Calculated properties

At the GGA-PBE level, a PtSi2Zr(010) slab [Pmn2_1] (11.6 Å thick film) shows a mean distance to the closest neighbouring atom of 2.522 Å, a geometric slab thickness excluding atomic radii of 10.48 Å and a separation of the closest pair of atoms of 2.384 Å.

At the PBE+D3(BJ) level, a 2D sheet of cadmium chloride [P-4m2] (2L) shows a mean distance to the closest neighbouring atom of 2.497 Å.

According to GGA-PBEsol, a PSnSr(100) slab [P4/nmm] (4.3 Å thick film) has a mean distance to the closest neighbouring atom of 2.589 Å, a geometric slab thickness excluding atomic radii of 2.077 Å and a separation of the closest pair of atoms of 2.437 Å.

At the GGA-PBE level, the (11-20) surface of MgZnSSe [P3m1] (6.1 Å film) shows a mean distance to the closest neighbouring atom of 2.379 Å, a geometric slab thickness excluding atomic radii of 4.535 Å and a separation of the closest pair of atoms of 2.287 Å.

According to GGA-PBEsol, a B31 nickel monosilicide(001) slab (11.0 Å thick film) has a mean distance to the closest neighbouring atom of 2.259 Å, a geometric slab thickness excluding atomic radii of 9.519 Å and a separation of the closest pair of atoms of 2.222 Å.

According to GGA-PBE, an O4TiW(100) slab [I-4m2] (3.9 Å thick film) has a mean distance to the closest neighbouring atom of 1.868 Å, a geometric slab thickness excluding atomic radii of 2.873 Å and a separation of the closest pair of atoms of 1.792 Å.

At the PBE+D3(BJ) level, a 2D sheet of ordered W0.5Mo0.5Se2 [Pmma] (4L) shows a mean distance to the closest neighbouring atom of 2.530 Å, a thickness between the outermost atoms of 22.55 Å and an average layer spacing d_avg of 6.396 Å.

At the GGA-PBEsol level, an AlV2Zn(110) slab [P4/mmm] (5.5 Å thick film) shows a mean distance to the closest neighbouring atom of 2.545 Å, a geometric slab thickness excluding atomic radii of 3.929 Å and a separation of the closest pair of atoms of 2.474 Å.

At the GGA-PBE level, an ordered W0.75Mo0.25Si2(010) slab [Immm] (3.9 Å thick film) shows a mean distance to the closest neighbouring atom of 2.515 Å, a geometric slab thickness excluding atomic radii of 2.492 Å and a separation of the closest pair of atoms of 2.462 Å.

According to GGA-PBEsol, a (10-10) film of AlAs (about 14 Å thick, with P for the outermost As) has a mean distance to the closest neighbouring atom of 2.397 Å, a thickness between the outermost atoms of 11.72 Å and a nearest-neighbor distance between a substituted site and the rest of the film of 2.264 Å.

At the GGA-PBEsol level, a zinc-blende gallium nitride(110) slab [F-43m] (8.0 Å thick film) shows a mean distance to the closest neighbouring atom of 1.902 Å, a geometric slab thickness excluding atomic radii of 6.441 Å and a separation of the closest pair of atoms of 1.844 Å.

According to GGA-PBEsol, the (10-10) surface of YSc2N3 [P-3m1] (5.6 Å film) has a mean distance to the closest neighbouring atom of 2.018 Å, a geometric slab thickness excluding atomic radii of 4.145 Å and a separation of the closest pair of atoms of 1.973 Å.

According to GGA-PBE, a CMoW(010) slab [Pna2_1] (6.1 Å thick film) has a mean distance to the closest neighbouring atom of 2.079 Å, a geometric slab thickness excluding atomic radii of 4.673 Å and a separation of the closest pair of atoms of 2.039 Å.

According to DFT-LDA, a Cd2STe2Zn(010) slab [Imm2] (4.3 Å thick film) has a mean distance to the closest neighbouring atom of 2.503 Å, a geometric slab thickness excluding atomic radii of 3.989 Å and a separation of the closest pair of atoms of 2.338 Å.

According to r2SCAN meta-GGA, a trirutile magnesium antimonate(100) slab (9.5 Å thick film) has a mean distance to the closest neighbouring atom of 1.959 Å, a geometric slab thickness excluding atomic radii of 9.222 Å and a separation of the closest pair of atoms of 1.861 Å.

At the DFT-LDA level, a (100) thin film of Ge2Si4W3 (~12 Å thick ({112} of the parent tetragonal lattice), outermost Si replaced by Pt) shows a mean distance to the closest neighbouring atom of 2.496 Å, a thickness between the outermost atoms of 11.38 Å and a nearest-neighbor distance between a substituted site and the rest of the film of 2.393 Å.